compound, symmetry, case, functional, remark, result, measured
ZrTi3Si4, Pm, -, PET-OMat-S (machine-learned potential), -, B0 142 GPa, -
HfZrO4, Pmmn, -1.5% biaxial strain in the (001) plane, PBE0@PBE, -, theoretical smallest direct gap 7.118 eV, -
trigonal GaInScN3, "P3m1, no. 156", ε_biax = -1.6% in the (10-10) plane, DFT (PBEsol), -, theoretical smallest direct gap 1.854 eV, -
trigonal Al2Ta3Ti3C4, "P-3m1, no. 164", ε_biax = +2.4% in the (0001) plane, DFT (PBEsol), -, density of states within about 0.4 eV of the Fermi energy 0.323 states/eV per atom, -
tetragonal NiCo2Mn3, "P4/mmm, no. 123", ε_biax = +0.8% in the (001) plane, DFT (PBE), -, unit-cell parameter a 2.906 Å; lattice constant c 8.552 Å; mass per unit volume 7.847 g/cm³; average nearest-neighbor distance 2.495 Å; shortest center-to-vertex distance in the Ni coordination polyhedron 2.523 Å; longest Ni bond length in the first coordination shell 2.523 Å, -
Co2PtNi, Cmmm, "-2.25% uniaxial strain along [001], other dimensions held", vdW-DF-C09, -, net magnetic moment μ 1.07 Bohr magnetons per atom, -
Sb2SSeI2, -, "sheet, -1.5% biaxial strain in its plane", PBEsol+D3(BJ), -, electron affinity χ 4.16 eV, -
monoclinic MoSnTe4, "P2/m, no. 10", -, PET-OMAD-S (machine-learned potential), -, ΔEf -0.08 eV/atom, -
rhombohedral ordered Sn0.5Ge0.25Si0.25, "R3m, no. 160", -, PET-MAD-S 1.6 (machine-learned potential), -, VRH shear modulus G 23.20 GPa; E_VRH 60.26 GPa; elastic stiffness c11 76.05 GPa; elastic stiffness c12 31.31 GPa; elastic stiffness c13 33.35 GPa; elastic stiffness c33 105.8 GPa, -
TaS2, -, "freestanding sheet, +2% equibiaxial in-plane strain", DFT (PBE), -, average nearest-neighbor distance 2.493 Å; distance between the outermost atomic planes 3.004 Å; shortest center-to-vertex distance in the Ta coordination polyhedron 2.493 Å; longest Ta bond length in the first coordination shell 2.493 Å, -
orthorhombic V2RbO5, "Pmmn, no. 59", -, DFT (PBE), doubtful, electron effective mass 4.73 mₑ, -
wurtzite BeTe, P63mc, -2.25% biaxial strain in the (0001) plane, DFT (PBEsol), -, lowest zone-centre optic mode frequency (negative when imaginary) 65.38 cm⁻¹; average electronic part of the relative permittivity 7.601, "unstrained BeTe (zinc blende, F-43m): electronic permittivity = 7 (298 K, infrared reflection)"
tetragonal ordered BaHf0.5Zr0.25Ti0.25O3, "I4mm, no. 107", under uniaxial strain of -0.5% in the [100] direction, DFT (PBE), -, mean atomic volume 14.5 Å3/atom, -
hexagonal CrZrN2, "P-6m2, no. 187", -, LAK, -, mean Fermi speed 1.751 10⁵ m/s, -
tetragonal WGeSi, "I4mm, no. 107", -, DFT (PBEsol), without LO-TO splitting, highest optical phonon frequency at Γ 375 cm⁻¹, -
tetragonal CdAg6Li, "P4/mmm, no. 123", -, DFT (PBEsol), -, mass per unit volume 9.559 g/cm³; unit-cell parameter a 4.058 Å, -